{"compound": "tetragonal Hf2Al", "space_group": "I4/mcm", "method": "r2SCAN", "Hf phonon band center [cm⁻¹]": 103, "Al phonon band center [cm⁻¹]": 298}
{"compound": "monoclinic PbTi3O7", "space_group": "P2_1/m", "method": "r2SCAN", "Pb phonon band center [cm⁻¹]": 75, "Ti phonon band center [cm⁻¹]": 306, "O phonon band center [cm⁻¹]": 416}
{"compound": "CoGaRhO4", "space_group": "P4122", "method": "r2SCAN+U", "Co phonon band center [cm⁻¹]": 208, "Ga phonon band center [cm⁻¹]": 235, "Rh phonon band center [cm⁻¹]": 267, "O phonon band center [cm⁻¹]": 490}
{"compound": "orthorhombic V2P", "space_group": "Pnma", "method": "r2SCAN", "V phonon band center [cm⁻¹]": 240, "P phonon band center [cm⁻¹]": 354}
{"compound": "rhombohedral RaPH", "space_group": "R3m", "method": "r2SCAN+rVV10", "Ra phonon band center [cm⁻¹]": 61, "P phonon band center [cm⁻¹]": 177, "H phonon band center [cm⁻¹]": 1042}
{"compound": "triclinic NiU3O10", "space_group": "P-1", "method": "r2SCAN+U", "Ni phonon band center [cm⁻¹]": 208, "U phonon band center [cm⁻¹]": 161, "O phonon band center [cm⁻¹]": 382}
{"compound": "monoclinic NaSr2AlP3", "space_group": "C2/m", "method": "r2SCAN", "Na phonon band center [cm⁻¹]": 153, "Sr phonon band center [cm⁻¹]": 110, "Al phonon band center [cm⁻¹]": 297, "P phonon band center [cm⁻¹]": 233}
{"compound": "cubic HgZn3S4", "space_group": "P-43m", "method": "r2SCAN", "Hg phonon band center [cm⁻¹]": 63, "Zn phonon band center [cm⁻¹]": 145, "S phonon band center [cm⁻¹]": 266}
{"compound": "monoclinic Cr3Se3S", "space_group": "Cm", "method": "r2SCAN", "Cr phonon band center [cm⁻¹]": 200, "Se phonon band center [cm⁻¹]": 150, "S phonon band center [cm⁻¹]": 251}
{"compound": "monoclinic Fe2Se3", "space_group": "C2/m", "method": "r2SCAN", "Fe phonon band center [cm⁻¹]": 136, "Se phonon band center [cm⁻¹]": 134}
{"compound": "inverse spinel CuGa2O4", "space_group": "Imma", "method": "r2SCAN", "Cu phonon band center [cm⁻¹]": 222, "Ga phonon band center [cm⁻¹]": 238, "O phonon band center [cm⁻¹]": 470}
{"compound": "trigonal Ba3MgSi2O8", "space_group": "P-3", "method": "r2SCAN", "Ba phonon band center [cm⁻¹]": 107, "Mg phonon band center [cm⁻¹]": 292, "Si phonon band center [cm⁻¹]": 586, "O phonon band center [cm⁻¹]": 435}
{"compound": "Cd2ZnTe3", "space_group": "Cc", "method": "r2SCAN+rVV10", "Cd phonon band center [cm⁻¹]": 96, "Zn phonon band center [cm⁻¹]": 135, "Te phonon band center [cm⁻¹]": 111}
{"compound": "tetragonal TmPd2Si2", "space_group": "I4/mmm", "method": "r2SCAN", "Tm phonon band center [cm⁻¹]": 88, "Pd phonon band center [cm⁻¹]": 132, "Si phonon band center [cm⁻¹]": 306}
{"compound": "CaMgSnO4", "space_group": "Imma", "method": "r2SCAN", "Ca phonon band center [cm⁻¹]": 251, "Mg phonon band center [cm⁻¹]": 301, "Sn phonon band center [cm⁻¹]": 207, "O phonon band center [cm⁻¹]": 428}
{"compound": "monoclinic CrF4", "space_group": "C2/c", "method": "r2SCAN+U+rVV10", "Cr phonon band center [cm⁻¹]": 370, "F phonon band center [cm⁻¹]": 339}
{"compound": "rhombohedral BiInTe2", "space_group": "R3m", "method": "r2SCAN+rVV10", "centroid of the phonon DOS [cm⁻¹]": 71, "Debye temperature from the mean phonon frequency [K]": 137, "widest gap in the phonon density of states [cm⁻¹]": 0, "zero-point energy correction [meV atom⁻¹]": 13.3, "constant-volume specific heat capacity at 298 K [J/(g K)]": 0.170}
{"compound": "Bi2Se3", "space_group": "P-3m1", "method": "r2SCAN+rVV10", "Bi phonon band center [cm⁻¹]": 75, "Se phonon band center [cm⁻¹]": 122}
{"compound": "BaMnTeO6", "space_group": "P312", "method": "r2SCAN+U", "Ba phonon band center [cm⁻¹]": 94, "Mn phonon band center [cm⁻¹]": 347, "Te phonon band center [cm⁻¹]": 251, "O phonon band center [cm⁻¹]": 461}
{"compound": "rhombohedral Y3Mg2VS8", "space_group": "R-3m", "method": "r2SCAN", "Y phonon band center [cm⁻¹]": 149, "Mg phonon band center [cm⁻¹]": 234, "V phonon band center [cm⁻¹]": 182, "S phonon band center [cm⁻¹]": 233}
{"compound": "orthorhombic MgZnZrO4", "space_group": "Imma", "method": "r2SCAN", "Mg phonon band center [cm⁻¹]": 327, "Zn phonon band center [cm⁻¹]": 170, "Zr phonon band center [cm⁻¹]": 225, "O phonon band center [cm⁻¹]": 438}
{"compound": "Ba2CuAsO", "space_group": "P21/m", "method": "r2SCAN+rVV10", "Ba phonon band center [cm⁻¹]": 91, "Cu phonon band center [cm⁻¹]": 140, "As phonon band center [cm⁻¹]": 138, "O phonon band center [cm⁻¹]": 264}
{"compound": "BiInIrO6", "space_group": "P-31c", "method": "r2SCAN", "Bi phonon band center [cm⁻¹]": 81, "In phonon band center [cm⁻¹]": 163, "Ir phonon band center [cm⁻¹]": 193, "O phonon band center [cm⁻¹]": 408}
{"compound": "Ga4As3N", "space_group": "P-43m", "method": "r2SCAN", "Ga phonon band center [cm⁻¹]": 181, "As phonon band center [cm⁻¹]": 190, "N phonon band center [cm⁻¹]": 442}